We ran r²SCAN+rVV10 on the band of the O-H stretch of OH bonded to Si (3 modes per cell) at the reacting site after the step Hf-O-H* + ZrCl4 → Hf-O-ZrCl3* + HCl (earlier: HfCl4 binds at O-H and loses Cl as HCl, then H2O replaces the grafted group's Cl with OH, releasing HCl (three times)) on α-cristobalite SiO₂(101) slab bearing 4.9 single silanols (≡Si-OH) per square nanometer of surface (1.6 nm² surface cell) (remark: the product may have lower forms) and found that its average length of the stretching bonds is 0.964 angstrom and its Cartesian force constant of the bonded pair projected onto the bond axis is 49.1 eV/Å².
When the band of the Si-H stretch of SiH bonded to Ge and two Si (one mode per cell) at the reacting site after the step Cl* + H* → HCl(g) (with one atom from each of two neighbouring top atoms that aren't dimerised (SiH-Cl and GeH-H); each site atom also has an outer H) on otherwise H-covered Si(001)-2×1 (2.4 nm² cell) is calculated with DFT-PBEsol (remark: the product may have lower forms), the average length of the stretching bonds is 1.506 angstrom.
When the band of the O-H stretch of OH bonded to Hf (3 modes per cell) on hydroxylated m-HfO₂(-111) with 2.3 terminal OH, 2.3 bridging OH and 2.3 adsorbed H₂O per nm² (1.3 nm² surface cell) is calculated with r²SCAN+rVV10, the average length of the stretching bonds is 0.962 angstrom and the Cartesian force constant of the bonded pair projected onto the bond axis is 49.4 eV/Å².
We ran r²SCAN+rVV10 on the band of the Si-C stretch of CH3 bonded to Si (mixed with the skeletal bend at Si bonded to C and three N; rock of CH3 bonded to Si; the lower in wavenumber of 2 such; one mode per cell) at the reacting site after the step N-H* + SiMe2(NMe2)2 → N-SiMe(NMe2)2* + CH4 on β-Si3N4(0001) with 6.0 NH2 and 6.0 NH per nm² (1.5 nm² cell) (remark: the product may have lower forms) and found that its average length of the stretching bonds is 1.871 angstrom, its Cartesian force constant of the bonded pair projected onto the bond axis is 14.3 eV/Å² and its contribution of the assigned motion to the band is 25 %.
We ran r²SCAN+rVV10 on the band of the antisymmetric C-H stretch of CH3 bonded to Si (the lower in wavenumber of 2 such; 2 modes per cell) at the reacting site after the step SiMe3(NMe2) → SiMe3* + NMe2* on Al₂O₃(0001) (α phase, bare surface) (1.4 nm² surface cell) (remark: the product may have lower forms) and found that its average length of the stretching bonds is 1.095 angstrom and its Cartesian force constant of the bonded pair projected onto the bond axis is 29.8 eV/Å².
When the band of the symmetric N-H stretch of weakly hydrogen-bonded NH2 bonded to Al (3 modes per cell) at the reacting site after the step N-H* + HfCl4 → N-HfCl3* + HCl on AlN(10-10), with one NH2 on each top Al and one H on each top N (0.9 nm² cell) is calculated with DFT-PBEsol (remark: the product may have lower forms), the average length of the stretching bonds is 1.026 angstrom.
When the band of the Mo-Cl stretch of Cl bonded to Mo (mixed with the Ru-O stretch of O bonded to Mo and Ru; one mode per cell) at the reacting site after the step MoO2Cl2 → MoO2Cl* + Cl* on bare ruthenium (0001) substrate (1.0 nm² surface cell) is calculated with rev-vdW-DF2 (remark: the product may have lower forms), the average length of the stretching bonds is 2.269 angstrom.
We ran r²SCAN+rVV10 on the band of the antisymmetric C-H stretch of CH3 bonded to C (the higher in wavenumber of 2 such; one mode per cell) at the reacting site after the step EtSH → SEt* + H* (EtSH dissociates at a bond to H) on bare Cu(111) (0.9 nm² cell) (remark: the product may have lower forms) and found that its average length of the stretching bonds is 1.093 angstrom and its Cartesian force constant of the bonded pair projected onto the bond axis is 29.9 eV/Å².